Computed values

monoclinic Ge2 S1 Te1 [P2₁/m, No. 11] was studied in r2SCAN shifted to the HSE06 gap, where its direct absorption at 589 nm equals 58 per μm and its efficiency of an ideal solar cell 0.5 μm thick by direct absorption equals 21.2 %.

Electron transport in orthorhombic Bi2 S1 Sr4 [Cmce, No. 64] was studied in HSE06 + SOC, where its Seebeck coefficient at 300 K (doping 1e+20 per cm³) equals -35 μV/K.

glassy Fe₇₁Mo₁₁B₁₈ (at.%) was studied in DFT (r2SCAN) (remark: a learned potential made the glass; the density missed its lab check), where its mean coordination by solid-angle shells equals 12.210 and its mean bond length by solid-angle shells equals 2.515 Å.

Within DFT (r2SCAN), the 197Au Mössbauer resonance in orthorhombic Au1 Sn4 Sr1 [Cmcm, No. 63] is found to have a quadrupole splitting (Au) of 0.43 mm/s, a field gradient Vzz (Au) of 3.83 ×10²¹ V/m² and a field gradient's asymmetry (Au) of 0.56.

Ba2MgRuO6 [Fm-3m] was studied in hybrid DFT (HSE06), where its calculated band gap equals 0.8 eV.

Within hybrid DFT (HSE06), monoclinic Cr3 Cu1 O8 [C2/m, No. 12] is found to have a calculated least direct gap of 0.96 eV.

F replacing O next to Mg replacing Al in rhombohedral lanthanum aluminate [R3̄c, No. 167] was studied in hybrid DFT (HSE06) (remark: a level of F_O–Mg_Al may be missing), where its transition level above valence band (+2/+1) equals 0.09 eV, its transition level below conduction band (+2/+1) equals 5.37 eV, its transition level above valence band (+1/0) equals 0.21 eV and its transition level below conduction band (+1/0) equals 5.25 eV.

Within DFT (r2SCAN), Hf2Ir3Al [P63/mmc] is found to have a quadrupole coupling size (Ir) of 486 MHz and a highest NQR line (Ir) of 254 MHz.

Within DFT (r2SCAN), tetragonal Cr2 Rh1 V3 [P4/mmm, No. 123] is found to have an elastic constant (C44) of 53.3 GPa and an elastic constant (C66) of 49.9 GPa.

Rb8AuI4Cl3 [R-3m] was studied in r2SCAN+rVV10, where its field gradient Vzz (Au) equals -2.98 ×10²¹ V/m², its field gradient's asymmetry (Au) equals 0.00, its quadrupole coupling size (Au) equals 39.4 MHz and its highest NQR line (Au) equals 19.7 MHz.

Within r2SCAN + SOC, hexagonal Fe1 Nb2 V3 [P6₃/mmc, No. 194] is found to have an orbital moments (spins along c, Fe) of 0.043 μB and an orbital moments (spins along a, Fe) of 0.027 μB.

Cr at an interstitial site in bixbyite indium oxide was studied in r2SCAN with HSE06 band edges (remark: further charges may be stable), where its zero phonon line (electron capture at charge +4) equals 2.28 eV, its relaxation energy (electron capture at charge +4) equals 1.06 eV, its mean phonon energy (electron capture at charge +4) equals 58 meV, its lower bound on the Huang Rhys factor (electron capture at charge +4) equals 18.2, its classical barrier to nonradiative capture (electron capture at charge +4) equals 0.35 eV and its emission peak if radiative (electron capture at charge +4) equals 1.22 eV.